Calculated properties

gaseous BMe2(tBu) (name: (tert-butyl)dimethylborane) was studied in binary-encounter-Bethe (BEB) theory on G0W0 levels//ωB97X-D3(BJ) (remark: not checked against measurements), where its total cross section for ionization by electron impact at 12 eV equals 0.385 Å², its total cross section for ionization by electron impact at 15 eV equals 2.28 Å², its total cross section for ionization by electron impact at 20 eV equals 7.17 Å², its total cross section for ionization by electron impact at 30 eV equals 14.1 Å², its total cross section for ionization by electron impact at 50 eV equals 19.5 Å² and its total cross section for ionization by electron impact at 70 eV equals 20.5 Å².
An O atom (bonded to 2 In, 1 Ga and 1 Zn; 3.98 Å from the defect) at an O vacancy holding one H (charge +1; as H on metal; the missing O was bonded to 1 In and 2 Ga; nearest metals Ga at 1.7 Å, Ga at 2.2 Å, In at 2.3 Å, In at 3.0 Å and Zn at 3.4 Å) in amorphous oxide with a metal composition of In:Ga:Zn = 2:1:1 was studied in r2SCAN meta-GGA (remark: not checked against measurements; a learned potential made the glass; without the cell's charged background, about 0.2 eV higher per unit of positive charge; with the core hole its sign may differ), where its initial-state contribution to the O 1s binding energy shift from the average over O atoms in the defect-free film equals 0.38 eV and its initial-state O 1s core-level binding energy shift relative to the same atom in the defect-free structure equals -0.02 eV.